DFT results

When B2PN (space group No. 115) is calculated with HSE06, the calculated smallest direct gap is 1.361 eV. When dhcp aluminium (space group No. 194) (+1.5% shear strain between [1-100] and [11-20]) is calculated with PET-MAD-S 1.6 (machine-learned potential) (remark: without LO-TO splitting), the top optical phonon is 339 cm⁻¹.